{"compound": "silver aluminum telluride", "space_group": "R3̄m", "method": "PBEsol", "remark": "doubtful", "static dielectric constant": 13.0}